formula  symmetry  system  theory  result  experiment
(11-20) trigonal Zn3S2Se surface  P3m1  5.8 Å thick  PBE0@PBE  calculated lowest direct band-gap energy E_dir 4.154 eV  -
tetragonal LiOH  P4/nmm  2D form, 5-layer stack  r²SCAN+D3(BJ)  thickness between the outermost atoms 20.18 Å; average layer spacing d_avg 4.142 Å  -
α-quartz GeO2  P3221  (0001) surface, 9.6 Å film  HSE06@PBE  calculated band gap Eg 5.10 eV  bulk GeO2 (hexagonal, quartz type, P3121): band gap = 6.6 eV
tetragonal In-Sn-Pb compound In4SnPb3  I-42m  -  PBEsol  volume per atom 28.3 Å³/atom  -
(1 1 0) monoclinic tin germanide SnGe5 surface  C2/m  slab thickness 7.9 Å, H-passivated  LDA  EA 3.75 eV  -
monoclinic bismuth antimonide BiSb  P21/m  lead-for-bismuth substitution, x_Pb = 25%  revPBE+D3(BJ)  calculated E_gap (HOMO-LUMO) 0.000 eV  -
hexagonal cadmium sulfide CdS  P63mc  selenium-for-sulfur substitution (site 2 of 4), sublattice concentration 1/24  SevenNet-0 (machine-learned potential)  ΔE_sub 0.04 eV  -
β-Ga2Se3  -  lead-for-gallium substitution (site 2 of 2), sublattice concentration 1/12  PBE  unit-cell edge length a 6.900 Å; unit-cell parameter b 12.11 Å; c-axis lattice parameter 6.891 Å; average bond length at the dopant site (4 nearest neighbors) 2.820 Å; relative change in volume per atom 3.182 %  -
(1 0 0) tetragonal Sn-Bi compound SnBi surface  I-4m2  9.3 Å thick  LDA  surface energy 0.41 J/m²  -
tetragonal CsNaPdI2Br4  I-4m2  -  PET-MAD-S 1.6 (machine-learned potential)  volume per atom 34.5 Å³/atom  -
TaVO5  P21/m  (010) surface, 5.6 Å film  LDA  ionisation energy 7.23 eV  -
titanium tin sulfide TiSn4S10  -  2D form  r2SCAN  calculated max. energy gap near EF 0.984 eV; calculated E_gap (HOMO-LUMO) 0.984 eV  -